Calculated properties

* AgVTi (I4/mmm): r²SCAN ρλ figure of merit along the worst transport axis 16.5 ×10⁻¹⁶ Ω m²
* TiHfN (C2/m): r²SCAN ρλ figure of merit along the worst transport axis 22.2 ×10⁻¹⁶ Ω m²
* Cu<sub>7</sub>Y<sub>2</sub> (R-3m): r²SCAN ρλ figure of merit along the worst transport axis 15.5 ×10⁻¹⁶ Ω m²
* In<sub>3</sub>IrNi<sub>2</sub>Y<sub>3</sub> (P-62m): r²SCAN ρλ figure of merit along the worst transport axis 17.7 ×10⁻¹⁶ Ω m²
* FeCrCaP<sub>2</sub> (I-4m2): r²SCAN ρλ figure of merit along the worst transport axis 238 ×10⁻¹⁶ Ω m²
* Sn3PSe2 (I4/mmm): r2SCAN+rVV10 ρλ figure of merit along the worst transport axis 56.7 ×10⁻¹⁶ Ω m²
* AuGe3Te4 (Imm2): r2SCAN+rVV10 ρλ figure of merit along the worst transport axis 32.5 ×10⁻¹⁶ Ω m²
* Ni<sub>7</sub>CaSr<sub>2</sub>B<sub>2</sub> (R-3m): r²SCAN ρλ figure of merit along the worst transport axis 61.0 ×10⁻¹⁶ Ω m²
* NbMnGa (Imma): r²SCAN ρλ figure of merit along the worst transport axis 52.1 ×10⁻¹⁶ Ω m²
* InPd<sub>3</sub>Sr<sub>3</sub> (Cmcm): r²SCAN ρλ figure of merit along the worst transport axis 47.3 ×10⁻¹⁶ Ω m²
* PtIrMgSc (P4mm): r²SCAN ρλ figure of merit along the worst transport axis 33.7 ×10⁻¹⁶ Ω m²
* V<sub>2</sub>TaN (C2/m): r²SCAN ρλ figure of merit along the worst transport axis 16.6 ×10⁻¹⁶ Ω m²
* PdMg<sub>2</sub>Sc<sub>3</sub> (Cmmm): r²SCAN ρλ figure of merit along the worst transport axis 27.8 ×10⁻¹⁶ Ω m²
* CuRh<sub>3</sub>Ca<sub>2</sub> (R-3m): r²SCAN ρλ figure of merit along the worst transport axis 79.4 ×10⁻¹⁶ Ω m²
* Ni<sub>16</sub>Mn<sub>3</sub>Cr<sub>3</sub>Si<sub>7</sub> (R3m): r²SCAN ρλ figure of merit along the worst transport axis 32.0 ×10⁻¹⁶ Ω m², spin polarization of the current -6 %
* La2Mg3Ni2Al (Cm): r²SCAN ρλ figure of merit along the worst transport axis 45.9 ×10⁻¹⁶ Ω m²
* Sc4Pd2CuAu (R-3m): r²SCAN ρλ figure of merit along the worst transport axis 9.99 ×10⁻¹⁶ Ω m²
* AuLa<sub>5</sub>S<sub>4</sub> (C2/m): r2SCAN+rVV10 ρλ figure of merit along the worst transport axis 37.2 ×10⁻¹⁶ Ω m²
* AlZn<sub>2</sub>Au<sub>4</sub>La (R-3m): r²SCAN ρλ figure of merit along the worst transport axis 26.7 ×10⁻¹⁶ Ω m²
* Pt<sub>6</sub>IrMn (C2/m): r²SCAN ρλ figure of merit along the worst transport axis 17.0 ×10⁻¹⁶ Ω m²
* γ-Ni<sub>3</sub>Mo: r²SCAN ρλ figure of merit along the worst transport axis 28.7 ×10⁻¹⁶ Ω m²
* La4Rh3Au (Pmm2): r²SCAN ρλ figure of merit along the worst transport axis 22.5 ×10⁻¹⁶ Ω m²
* In<sub>9</sub>Sr<sub>2</sub>Ba (R-3m): r²SCAN ρλ figure of merit along the worst transport axis 18.5 ×10⁻¹⁶ Ω m²
* Cu7Ag2Au2 (P-1): r²SCAN ρλ figure of merit along the worst transport axis 11.7 ×10⁻¹⁶ Ω m²
* Zr<sub>3</sub>Hf<sub>6</sub>O (Cmc2<sub>1</sub>): r²SCAN ρλ figure of merit along the worst transport axis 41.1 ×10⁻¹⁶ Ω m²
* Al<sub>2</sub>Zn<sub>4</sub>Hf<sub>3</sub> (C2/m): r²SCAN ρλ figure of merit along the worst transport axis 23.2 ×10⁻¹⁶ Ω m²
* PdAsSe (P2<sub>1</sub>/c): r²SCAN ρλ figure of merit along the worst transport axis 26.4 ×10⁻¹⁶ Ω m²
* RhAc<sub>2</sub>LiO<sub>6</sub> (C2/m): r²SCAN ρλ figure of merit along the worst transport axis 80.1 ×10⁻¹⁶ Ω m², spin polarization of the current -100 %
* Co<sub>3</sub>ScSi<sub>2</sub> (P6/mmm): r²SCAN ρλ figure of merit along the worst transport axis 32.1 ×10⁻¹⁶ Ω m²
* Hg<sub>3</sub>Li (P6<sub>3</sub>/mmc): r²SCAN ρλ figure of merit along the worst transport axis 16.0 ×10⁻¹⁶ Ω m²
* NbS<sub>2</sub> (R-3m): r2SCAN+rVV10 ρλ figure of merit along the worst transport axis 120 ×10⁻¹⁶ Ω m²
* Hf2VAuN (P4/mmm): r²SCAN ρλ figure of merit along the worst transport axis 23.7 ×10⁻¹⁶ Ω m²